Simulation summary

When the (11-20) surface of Al2BAs3 (P3m1) (3.8 Å film) is calculated with HSE06, the valence band maximum below the vacuum level is 5.94 eV.
We ran PBEsol on a (110) slab of InSb (indium(III) antimonide) (t_film = 6.9 Å) and found that its valence band maximum below the vacuum level is 4.60 eV. Experimentally, it has an ionisation energy of 4.77 eV (single crystal, (110) face, 300 K, p-type, 5e14 cm-3, photoelectric emission).